With HISS, we obtain for a missing N atom in aluminum nitride (μ$_{tot}$(q = +2) = 1 μB, μ$_{tot}$(q = +1) = 0 μB) (remark: this method missed its lab check) a (2+/+) level relative to the valence band maximum of 1.49 eV and a (2+/+) level's depth below the conduction band minimum of 5.13 eV.